Calculated properties

Sn3Bi2As6 (R3m) by rSCAN => density of states within about 0.4 eV of the Fermi energy 0.253 states/eV per atom